PW6B95-D3(BJ)//ωB97X-D3(BJ) run on gas-phase silylation reaction Al(CH3)2Cl + SiHCl3 → Al(SiCl3)(CH3)Cl + CH4 (remark: not checked against measurements) finished: molar reaction enthalpy ΔrH at T = 298 K = -9.4 kJ/mol
RPBE on r2SCAN+rVV10 geometries run on single Co atom on freestanding graphene with a divacancy whose 4 edge carbons each bind a single H (remark: the same calculation in r2SCAN+rVV10 missed its lab check) finished: E_sheet + E_free atom − E_sheet+atom at the most stable site = 1.41 eV, energy of the transition state for crossing the sheet, with the free atom as zero = -0.04 eV, lowest-energy-site energy with respect to an adatom on the pristine monolayer = -1.27 eV, energy at the through-sheet saddle point with respect to an adatom on the defect-free sheet = 0.09 eV